Computed values

Crystal	Symmetry	System	Theory	Remark	Result
Ir3Co	P-6m2	(11-20) surface, 4.0 Å film	r2SCAN	-	density of states within about 0.2 eV of the Fermi level 0.922 states/eV per atom; spin polarisation near the Fermi level -5.83 %; largest spin moment on one atom 2.245 μB
ZnGa2SnN4	Pmm2	vanadium substituting for Sn, 1/4 substitution	r2SCAN+rVV10	-	net spin moment of the cell 1 μB; largest spin moment on one atom 0.824 μB
PdAgF4	P21/c	neutral Pd self-interstitial (Pd_i), 24-site supercell	PBEsol	doubtful: the average over energy may be far from the value at the Fermi level itself, and can even change the other way	density of states within about 0.4 eV of the Fermi level 0.422 states/eV per atom
silicon(IV) sulfide	P21/c	-	r2SCAN+D3(BJ)	-	mean distance from Si to its 4 nearest neighbours 2.133 Å
Rb2TcBr2I4	C2/m	(110) surface, 12.3 Å film	HSE06	-	calculated band gap 0.00 eV
Au3In4	I-43d	neutral vacancy on the In sublattice (V_In), Au-rich limit, 28-atom supercell	r2SCAN+SOC	-	formation energy 0.40 eV
CuSn2GaO4	C2/m	neutral Cu-on-Sn antisite (Cu_Sn), 32-atom supercell, referenced to the pure elements	HSE06	doubtful: it includes the strain energy of another functional's geometry	formation energy 1.42 eV
BaI4(010) slab	P-1	15.7-Å-thick slab	r2SCAN	-	mean distance to the nearest neighbour 3.156 Å; distance between the film's outermost nuclei 14.70 Å; shortest distance between two atoms 2.914 Å
BaNbRhO6	P312	-	PBEsol	-	formation energy -2.01 eV/atom
Ta5WCN5	Pm	neutral vacancy on the N sublattice (V_N) (site 1 of 5), 24-atom supercell, referenced to the pure elements	PET-OMAD-S (machine-learned potential)	-	formation energy 2.96 eV
SnGeSSe3	Cm	-	rVV10	-	shear modulus (Hill average) 15.26 GPa; Young's modulus (Hill average) 40.08 GPa; Poisson's ratio (Hill average) 0.314
MgScCuZn	F-43m	(110) surface, 6.8 Å film	HSE06	-	work function 3.82 eV
Ti3ZnCN	P-3m1	neutral vacancy on the N sublattice (V_N), 48-site supercell	HSE06	-	density of states within about 0.4 eV of the Fermi level 0.353 states/eV per atom
VPd5	Cmmm	-	vdW-DF-cx	-	density of states within about 0.2 eV of the Fermi level 1.013 states/eV per atom; spin polarisation near the Fermi level 41.28 %; largest spin moment on one atom 0.988 μB
Ti3RhZn2	P4mm	neutral vacancy on the Ti sublattice (V_Ti) (next to 9 Ti and 5 Zn), 24-atom supercell, referenced to the pure elements	r2SCAN+SOC	doubtful: it includes the strain energy of another functional's geometry	formation energy 2.91 eV
Ca2LaYGa4Si2Ge2	C2/m	-	MACE-MPA-0 (machine-learned potential)	-	transverse speed of sound in a polycrystal 2.842 km/s; elastic Debye temperature 332.5 K
Nb3W2Mo4(10-10) slab	P-3m1	3.9-Å-thick slab	HSE06	-	work function 4.09 eV
YSc2In3N6	P4mm	neutral In-on-Y antisite, 48-atom cell	r2SCAN0	-	calculated widest gap near the Fermi level 2.528 eV; calculated gap between filled and empty levels 2.528 eV
MgLa2Rh3Ga4	P-4m2	-	PBEsol	-	volume 19.1 Å³/atom
Y2Rh3Cu	R-3m	neutral vacancy on the Y sublattice (V_Y), 24-site supercell	r2SCAN	doubtful: the average over energy may be far from the value at the Fermi level itself, and can even change the other way	density of states within about 0.4 eV of the Fermi level 0.721 states/eV per atom
Mo5S7SeTe2	-	I substituting for Te (I_Te) (site 2 of 2) in a sheet, I doping level: 16.7%	r2SCAN+rVV10	-	net spin moment of the cell 1 μB; largest spin moment on one atom 0.564 μB
Co2PtNi2	-	(10-11) surface slab, film thickness ~9 Å, plane indexed on the ordered lattice	TM	-	density of states within about 0.2 eV of the Fermi level 1.082 states/eV per atom; spin polarisation near the Fermi level -67.86 %; largest spin moment on one atom 2.010 μB
NaBaAgSnS4	I-4	neutral vacancy on the Ba sublattice (V_Ba), 32-atom supercell, referenced to the pure elements	r2SCAN	-	formation energy 6.47 eV
Sr2MgPd3Ge4	C222	La substituting for Sr (La_Sr), 1/6 substitution	r2SCAN+SOC	-	density of states within about 0.4 eV of the Fermi level 0.454 states/eV per atom